Simulation summary

tetragonal niobium molybdenum nitride (NbMoN) (P4/nmm), (100) slab, film 6.1 angstroms in thickness by r2SCAN meta-GGA -> D(E) averaged from about 0.2 eV below to about 0.2 eV above EF 0.598 states/eV per atom
rhombohedral intermetallic SrAl (R-3m), (11-20) slab, film 11.2 angstroms in thickness by HSE06 hybrid DFT -> D(E) averaged from about 0.2 eV below to about 0.2 eV above EF 0.671 states/eV per atom
hexagonal intermetallic MnFe (P-6m2), (11-20) slab, film 6.1 angstroms in thickness by N12 (remark: doubtful) -> D(E) averaged from about 0.2 eV below to about 0.2 eV above EF 1.402 states/eV per atom, spin polarisation near the Fermi level 4.44 %, maximum local spin moment 2.708 μB
hexagonal intermetallic Ti2TaCu6 (P6/mmm), (11-20) slab, film 10.9 angstroms in thickness by DFT-LDA -> D(E) averaged from about 0.2 eV below to about 0.2 eV above EF 0.776 states/eV per atom
tetragonal intermetallic HfTi2Al2 (P4/mbm) by r2SCAN+SOC -> D(E) averaged from about 0.2 eV below to about 0.2 eV above EF 0.961 states/eV per atom
rhombohedral titanium vanadium nickel silicide (TiV2NiSi2) (R-3m) by DFT (PBEsol) -> D(E) averaged from about 0.2 eV below to about 0.2 eV above EF 1.075 states/eV per atom, Hill-averaged shear modulus GH 30.95 GPa, VRH-averaged elastic modulus E 86.63 GPa, elastic stiffness coefficient c11 147.0 GPa, elastic stiffness coefficient c12 136.8 GPa, elastic stiffness coefficient c13 125.0 GPa
tetragonal intermetallic NbNi2Zn3 (P4/mmm) by DFT-LDA -> D(E) averaged from about 0.2 eV below to about 0.2 eV above EF 0.518 states/eV per atom
Ta5Ru (P4/mmm), (110) surface, 6.8 Å film by HSE06 hybrid DFT -> D(E) averaged from about 0.2 eV below to about 0.2 eV above EF 0.952 states/eV per atom
tetragonal intermetallic Ta7Mo (I4/mmm) by r2SCAN+rVV10 -> D(E) averaged from about 0.2 eV below to about 0.2 eV above EF 1.136 states/eV per atom
rhombohedral intermetallic Ca4Zn2Al (R-3m), (0001) slab, film 8.4 angstroms in thickness by HSE06 hybrid DFT -> D(E) averaged from about 0.2 eV below to about 0.2 eV above EF 0.453 states/eV per atom
rhombohedral intermetallic W4Mo3 (R3m), (11-20) slab, film 8.9 angstroms in thickness by r2SCAN meta-GGA -> D(E) averaged from about 0.2 eV below to about 0.2 eV above EF 0.756 states/eV per atom
intermetallic Co2PtNi3Al6, (100)-oriented film, ~12 Å thick ({102} of the parent tetragonal lattice) by HSE12 -> D(E) averaged from about 0.2 eV below to about 0.2 eV above EF 0.200 states/eV per atom, spin polarisation near the Fermi level 19.25 %, maximum local spin moment 1.698 μB
orthorhombic intermetallic CaAg2Sn (Pmmn) by HISS -> D(E) averaged from about 0.2 eV below to about 0.2 eV above EF 0.135 states/eV per atom
intermetallic Ba2Au5Ga, (100)-oriented film, slab thickness of about 10 Å, indexed in the ordered cell, Au atoms nearest the surface replaced with Cu by r2SCAN meta-GGA -> D(E) averaged from about 0.2 eV below to about 0.2 eV above EF 0.369 states/eV per atom
tetragonal calcium manganese iridium germanide (CaMnIrGe2) (I-4m2), (100) slab, film 6.0 angstroms in thickness by r2SCAN meta-GGA -> D(E) averaged from about 0.2 eV below to about 0.2 eV above EF 0.418 states/eV per atom, spin polarisation near the Fermi level -4.46 %, maximum local spin moment 3.774 μB
Ir8Rh, (100) film, about 8 Å thick ({110} on the underlying cubic axes), with Ni for the outermost Ir by vdW-DF-cx -> D(E) averaged from about 0.2 eV below to about 0.2 eV above EF 1.524 states/eV per atom, spin polarisation near the Fermi level -4.20 %, maximum local spin moment 0.362 μB
MnIr3Al2 (P-3m1) by HSE06 hybrid DFT -> D(E) averaged from about 0.2 eV below to about 0.2 eV above EF 0.186 states/eV per atom, spin polarisation near the Fermi level 42.18 %, maximum local spin moment 4.096 μB
O'3-NaNiO2, (100) slab, film 10.0 angstroms in thickness by DFT (PBEsol) -> D(E) averaged from about 0.2 eV below to about 0.2 eV above EF 0.241 states/eV per atom, spin polarisation near the Fermi level -49.13 %, maximum local spin moment 0.690 μB
hexagonal intermetallic PdAg3 (P63/mmc), (10-11) slab, film 10.1 angstroms in thickness by r2SCAN meta-GGA -> D(E) averaged from about 0.2 eV below to about 0.2 eV above EF 0.239 states/eV per atom
tetragonal intermetallic CrCu8 (I4/mmm), (001) slab, film 5.4 angstroms in thickness by DFT (PBEsol) (remark: doubtful) -> D(E) averaged from about 0.2 eV below to about 0.2 eV above EF 0.405 states/eV per atom
RuCoNi2 (P-6m2), (11-20) surface, 5.1 Å film by r2SCAN meta-GGA -> D(E) averaged from about 0.2 eV below to about 0.2 eV above EF 1.054 states/eV per atom, spin polarisation near the Fermi level -44.40 %, maximum local spin moment 2.144 μB
monoclinic nickel iron selenide (NiFe2Se4) (C2/m), (110) slab, film 9.9 angstroms in thickness by DFT (PBEsol) -> D(E) averaged from about 0.2 eV below to about 0.2 eV above EF 0.678 states/eV per atom, spin polarisation near the Fermi level -18.70 %, maximum local spin moment 2.071 μB
C40 VSi2 (P6222), (11-20) slab, film 9.8 angstroms in thickness by HSE06 hybrid DFT -> D(E) averaged from about 0.2 eV below to about 0.2 eV above EF 0.362 states/eV per atom
scandium oxide (Sc2O), (101)-oriented film, about 12 Å thick, with lanthanum in place of the outermost scandium by DFT (PBEsol) -> D(E) averaged from about 0.2 eV below to about 0.2 eV above EF 0.946 states/eV per atom
Ta3Nb4Co6 (R-3m), (10-11) surface, 8.4 Å film by r2SCAN meta-GGA -> D(E) averaged from about 0.2 eV below to about 0.2 eV above EF 1.221 states/eV per atom
L12 Fe3Ga, (311) slab, film 4.3 angstroms in thickness by DFT (PBEsol) -> D(E) averaged from about 0.2 eV below to about 0.2 eV above EF 0.840 states/eV per atom, spin polarisation near the Fermi level -44.77 %, maximum local spin moment 2.570 μB
Au2Ag3, (0001) film, about 12 Å thick ({111} on the underlying cubic axes), with Cu for the outermost Ag by LDA+SOC -> D(E) averaged from about 0.2 eV below to about 0.2 eV above EF 0.320 states/eV per atom
Sc3In2Se6 (C2/m), (010) surface, 17.3 Å film by HSE06 hybrid DFT -> D(E) averaged from about 0.2 eV below to about 0.2 eV above EF 0.232 states/eV per atom
monoclinic H2V2O5 (C2/m), (100) slab, film 11.9 angstroms in thickness by GAM -> D(E) averaged from about 0.2 eV below to about 0.2 eV above EF 0.436 states/eV per atom, spin polarisation near the Fermi level 100 %, maximum local spin moment 1.430 μB
Mo2C (Pnnm), (110) surface, 10.4 Å film by r2SCAN meta-GGA -> D(E) averaged from about 0.2 eV below to about 0.2 eV above EF 0.594 states/eV per atom
CmPd3 (Pm-3m), (111) surface, 4.7 Å film by r2SCAN meta-GGA (remark: not the ground state) -> D(E) averaged from about 0.2 eV below to about 0.2 eV above EF 0.405 states/eV per atom, spin polarisation near the Fermi level 30.59 %, maximum local spin moment 6.572 μB
orthorhombic rhodium nickel silicide (RhNi3Si2) (Pmc21), (110) slab, film 9.6 angstroms in thickness by HSE06 hybrid DFT -> D(E) averaged from about 0.2 eV below to about 0.2 eV above EF 0.309 states/eV per atom